According to DFT (PBE), the (11-20) surface of Al2LiNaS4 (P3m1, trigonal) (5.8 Å film) has an electron affinity of 3.90 eV.